Calculated properties

| formula | space group | system | measured | functional | remark | result |
|---|---|---|---|---|---|---|
| HfV4C5 | R-3m, #166 | - | - | SevenNet-l3i5 (machine-learned potential) | - | V/N 10 A^3/atom |
| Pb5SnSe6 | P-3m1, #164 | under uniaxial strain of +1% in the [0001] direction | - | r2SCAN meta-GGA | - | strain energy 0.439 meV/atom; uniaxial stress (tension positive) 0.503 GPa |
| Mg3SnGe5P6 | Cm | - | - | DFT-LDA | doubtful: it includes the strain energy of another functional's geometry | ΔE_f -0.2 eV atom⁻¹ |
| TiMnRuAl | F-43m, #216 | noncoplanar tetrahedral spin state | - | DFT (PBEsol) | - | total magnetic moment per atom 0.0 μB per atom |
| CrCo7 | P4/mmm, #123 | (001) plane strained biaxially by +3% | - | MACE-MPA-0 (machine-learned potential) | - | strain energy 14.06 meV/atom; mean biaxial stress (tension positive) 6.225 GPa |
| LiNbIrAl | P4_222, #93 | - | - | DFT (PBEsol) | - | DOS near E_F (about ±0.4 eV) 0.506 states/eV per atom; energy relative to the F-43m ordering 362.0 meV/atom |
| CdBi2S4 | R-3m, #166 | under uniaxial strain of +0.75% in the [1-100] direction | - | HSE06+D3 | - | calculated minimum direct band gap 1.661 eV; strain energy 0.250 meV/atom; uniaxial stress (tension positive) 0.576 GPa |
| Mg2Pt4B | Cmmm, #65 | at a pressure of 9 GPa | - | PET-OMAD-S (machine-learned potential) | - | V/N 14 A^3/atom |
| CuAl2-type iron distannide | - | (001) plane strained biaxially by -1.6% | - | DFT (PBEsol) | - | total magnetic moment per atom 0.4 μB per atom |
| Ag2SiTe3 | Cc | - | - | B1WC | - | calculated minimum direct band gap 1.122 eV |
| TiAlO3 | Pnma, #62 | +4.5% biaxial strain in (001), no Poisson relaxation | - | WC | - | DOS near E_F (about ±0.4 eV) 0.387 states/eV per atom; degree of spin polarisation around E_F 98.17 %; maximum site-projected spin moment 0.815 μB |
| Ag2ZnSiSeTe3 | Cm, #8 | - | - | HSE06 hybrid DFT | - | ΔE_f -0.3 eV atom⁻¹ |
| MgHgCdS3 | P3m1, #156 | - | - | GLLB-SC | - | average electron effective mass 0.17 mₑ |
| TiTaIrCo5 | Pmm2, #25 | - | - | DFT (PBEsol) | without LO-TO splitting | highest Γ-point phonon frequency 285 1/cm |
| Sc2OS2 | P4/nmm, #129 | (001) plane strained biaxially by +2.4% | - | SevenNet-0 (machine-learned potential) | - | V/N 18 A^3/atom |
| Kr (krypton) | Im-3m, #229 | - | Kr (solid): band gap 11.6 eV (ionization to conduction band bottom) | rVV10 | - | calculated electronic band gap 6.7 eV |
| Tl2SrZn2S4 | C2/m, #12 | - | - | DFT (PBEsol) | - | ΔE_f -0.9 eV atom⁻¹ |
| CuSiO3 (copper(II) metasilicate) | Pmma, #51 | - | - | mBEEF | not the ground state | maximum site-projected spin moment 0.718 μB |
| Cs4CdSc2Cl12 | R-3m, #166 | [11-20], [1-100] shear strain component = +2.25% | - | r2SCAN meta-GGA | - | calculated electronic band gap 4.2 eV |
| ZnZrF6 (zinc fluorozirconate) | P-31c, #163 | - | - | WC | doubtful: it includes the strain energy of another functional's geometry | ΔE_f -3.2 eV atom⁻¹ |
| MgTe | R3m | - | - | PET-OMat-S (machine-learned potential) | - | bulk modulus 32 GPa |
| Cs2Au2HfSe4 | C222 | on the lattice of Cs2Ag2HfSe4 | - | DFT-LDA | doubtful | reciprocal of the direction-averaged inverse hole effective mass 0.758 mₑ |
| Pt6Ag2Zn | Fmmm | - | - | DFT (PBEsol) | - | V/N 15 A^3/atom |
| FeCo4Ni8 | C2/m, #12 | - | - | HSE06 hybrid DFT | - | DOS near E_F (about ±0.4 eV) 0.339 states/eV per atom; degree of spin polarisation around E_F -39.57 %; maximum site-projected spin moment 3.309 μB |